formula & case & functional & remark & result \\
\hline
hexagonal gallium(III) nitride & substitutional Pb on the Ga site, charge 0, spin 1/2, about C3v symmetry, nucleus: Ga with 4 N at 1.93 to 1.95 Å, 6.78 Å from the atom with the most spin, mean of 6 alike & DD-PBE0 on HSE06 geometries & the isotropic part lacks core polarization & ⁶⁹Ga isotropic hyperfine coupling 8.19 MHz; axial hyperfine coupling constant b of ⁶⁹Ga (with A∥ = a + 2b) 0.38 MHz \\
a-In–Ga–Zn–O with cation ratio In:Ga:Zn = 5:1:6 & Zn atom (bonded to 4 O; 3.71 Å from the defect) at an O vacancy (charge 0; the missing O was bonded to 2 In and 1 Ga; nearest metals In at 1.6 Å, Ga at 1.7 Å, In at 2.4 Å, Zn at 3.3 Å and In at 3.6 Å) & r2SCAN meta-GGA & such values missed their lab check; a learned potential made the glass; it may ionize in a larger cell & ⁶⁷Zn quadrupole coupling C_Q (eQV_zz/h) 19.5 MHz; asymmetry ηQ of the quadrupole coupling tensor 0.89 \\
the aqueous cleavage of the Si-H bond of SiH(NH2)2-H (a cluster model of hydrogen-rich nitride or polysilazane) by OH⁻ & 3 further explicit waters, etchant at 1 mol/L, associative path & ωB97M-V/C-PCM//B3LYP-D4 & this method missed its lab check & free energy of the pre-reaction complex with respect to the isolated reactants at 25 °C 41.8 kJ mol⁻¹; ΔG at 25 °C from the separated reactants to the first transition state (Si–O bond formation with hydrogen transfer) 60.8 kJ mol⁻¹; Gibbs free energy of the first intermediate (adduct) relative to the separated reactants at 25 °C 22.0 kJ mol⁻¹; ΔG of TS2 vs. separated reactants (Si–H cleavage, 25 °C) 49.4 kJ mol⁻¹; ΔG(separated reactants → Int2) at 25 °C, with the bond cleaved and a new substituent on the central atom 16.5 kJ mol⁻¹; Gibbs free energy of TS3 (H transfer) relative to the separated reactants at 25 °C 21.3 kJ mol⁻¹ \\
(1-102) surface of α-Al2O3 with 4.1 HF per nm² adsorbed on the clean surface & 1.22 nm² supercell & r2SCAN+rVV10 & - & number of broken back bonds per cell 0 \\